Calculated properties

Ti6Co5Cu (space group No. 71)
functional: DFT (PBEsol)
remark: doubtful: it relaxed to a cell whose proportions differ from the given one's by over 8%
N(E) within ~0.4 eV of EF: 1.124 states/eV per atom
spin polarization near EF: 11.72 %
largest local spin magnetic moment μ_spin: 0.781 Bohr magnetons